| compound | case | experiment | functional | remark | mean electronic dielectric constant ε_∞ | zero-frequency electronic refractive index (directional average) |
|---|---|---|---|---|---|---|
| zinc-blende cadmium sulphide | under biaxial strain of -0.5% in the (001) plane | unstrained CdS (hawleyite, F-43m): refractive index 2.5 (at 589 nm); unstrained CdS (zincblende, F-43m): electronic permittivity 5.27 | PBE | doubtful | 6.248 | 2.500 |